Computed values

Q: What does r2SCAN give for C on Al's site next to La on Al's site in α-Al2O3 (R-3c) (charge -1, C1 symmetry, local vibrational mode: the highest of 2) (remark: its lab check passed, but had no case like this)?
A: The harmonic vibrational wavenumber is 1126 cm^-1 and the harmonic vibrational wavenumber after ¹²C → ¹³C isotopic substitution of the defect's C is 1102 cm^-1.